{"compound": "monoclinic La6GeSb5", "space_group": "C2/m", "method": "r2SCAN+rVV10", "modulus of rigidity [GPa]": 27.0, "modulus of elasticity [GPa]": 70.0, "Poisson's ratio σ": 0.30, "ρ [g/cc]": 6.16, "bulk modulus (K) [GPa]": 57.2, "universal anisotropy": 2.3}
{"compound": "rhombohedral HfZr3Mn8", "space_group": "R3m", "method": "r²SCAN", "modulus of rigidity [GPa]": 78.6, "modulus of elasticity [GPa]": 176, "Poisson's ratio σ": 0.12, "ρ [g/cc]": 7.53, "bulk modulus (K) [GPa]": 77.4, "universal anisotropy": 0.02}
{"compound": "orthorhombic Y3Rh2Zn9", "space_group": "Immm", "method": "r²SCAN", "modulus of rigidity [GPa]": 36.9, "modulus of elasticity [GPa]": 98.3, "Poisson's ratio σ": 0.33, "ρ [g/cc]": 7.31, "bulk modulus (K) [GPa]": 96.1, "universal anisotropy": 1.0}
{"compound": "orthorhombic Mg2ZrZn4", "space_group": "Immm", "method": "r²SCAN", "modulus of rigidity [GPa]": 39.9, "modulus of elasticity [GPa]": 102, "Poisson's ratio σ": 0.28, "ρ [g/cc]": 5.47, "bulk modulus (K) [GPa]": 75.0, "universal anisotropy": 0.76}